Ru6Co6Cu3Ni (space group Fmm2) / r2SCAN meta-GGA (remark: doubtful) / highest phonon frequency at q = 0 for the cell used in the calculation: 273.4 1/cm / enthalpy of mixing ΔH_mix from the Pmm2 end members Ru3Co3Cu2 and Ru3Co3Ni2: 2.723 meV/atom
Pu4S3OF4 (space group I-42m) / DFT (PBEsol) / highest phonon frequency at q = 0 for the cell used in the calculation: 371.2 1/cm
Ru4IrRhCo8 (space group No. 6) / SevenNet-0 (machine-learned potential) / highest phonon frequency at q = 0 for the cell used in the calculation: 291.9 1/cm / enthalpy of mixing ΔH_mix from the R3m end members Ru2IrCo4 and Ru2RhCo4: -1.406 meV/atom
GeTaO3 (space group No. 5) / DFT (PBEsol) / highest phonon frequency at q = 0 for the cell used in the calculation: 783.9 1/cm
Li3Ca3Zn5Sn (space group Imm2) / PET-MAD-S 1.6 (machine-learned potential) / highest phonon frequency at q = 0 for the cell used in the calculation: 394.0 1/cm
ordered CsZn3.5Cd0.5PAs2 (space group No. 42) / SevenNet-l3i5 (machine-learned potential) / highest phonon frequency at q = 0 for the cell used in the calculation: 215.0 1/cm / enthalpy of mixing ΔH_mix from the P4/mmm end members CsZn4PAs2 and CsCd4PAs2: 6.846 meV/atom
In2CdGeSe4 (space group No. 121) / DFT (PBEsol) / highest phonon frequency at q = 0 for the cell used in the calculation: 260.0 1/cm
HgPbGe4Se4Te2 (space group No. 8) / MACE-MPA-0 (machine-learned potential) / highest phonon frequency at q = 0 for the cell used in the calculation: 180.0 1/cm
ordered Sn0.25Si0.75O2 (space group No. 143) / SevenNet-0 (machine-learned potential) / highest phonon frequency at q = 0 for the cell used in the calculation: 1177 1/cm
Ni2Pd2Cu (space group No. 63) / r2SCAN meta-GGA (remark: doubtful: a reported test of magnetic order or of stability may not show what is said of it) / highest phonon frequency at q = 0 for the cell used in the calculation: 244.9 1/cm
Nb3VRh4In2 (space group No. 38) / DFT (PBEsol) / highest phonon frequency at q = 0 for the cell used in the calculation: 271.5 1/cm / enthalpy of mixing ΔH_mix from the I4/mmm end members V2Rh2In and Nb2Rh2In: 21.88 meV/atom
Al4BN4P (space group No. 8) / PET-OMat-S (machine-learned potential) / highest phonon frequency at q = 0 for the cell used in the calculation: 865.6 1/cm
MgCu2GeO4 (space group No. 82) / SevenNet-0 (machine-learned potential) / highest phonon frequency at q = 0 for the cell used in the calculation: 653.7 1/cm
LaBiFe2O6 (space group No. 155) / MACE-MPA-0 (machine-learned potential) / highest phonon frequency at q = 0 for the cell used in the calculation: 478.7 1/cm
LaLuGa2O6 (space group R32) / DFT (PBEsol) / highest phonon frequency at q = 0 for the cell used in the calculation: 702.4 1/cm
CuAg2Ni3O6 (space group C2/m) / CHGNet 0.3.0 (machine-learned potential) / highest phonon frequency at q = 0 for the cell used in the calculation: 496.7 1/cm / enthalpy of mixing ΔH_mix from the R-3m end members CuNiO2 and AgNiO2: 5.295 meV/atom